Q: What does r²SCAN give for tetragonal Al2 Ba1 Ir1 Mg1 (space group P4/mmm)?
A: The barium 5p occupation number per atom is 5.9, the centre of gravity of the occupied Ba 5p states with respect to the Fermi energy is -14.11 eV, the iridium 5d occupation number per atom is 8.4, the centre of gravity of the occupied Ir 5d states with respect to the Fermi energy is -3.50 eV, the aluminum 3p occupation number per atom is 2.5 and the centre of gravity of the occupied Al 3p states with respect to the Fermi energy is -2.85 eV.

Task: estimate the r²SCAN+rVV10 result for tetragonal CsCmTe4 (space group P4/nbm).
Answer: conduction-band density-of-states effective mass 1.5 m_0, effective density of states in the conduction band at room temperature 4.7e+19 cm⁻³, energy separation to the next conduction band of the same spin 0.00 eV, hole effective mass mp* 0.55 m_0, m*_DOS,h 1.3 m_0 and effective density of states in the valence band at room temperature 3.5e+19 cm⁻³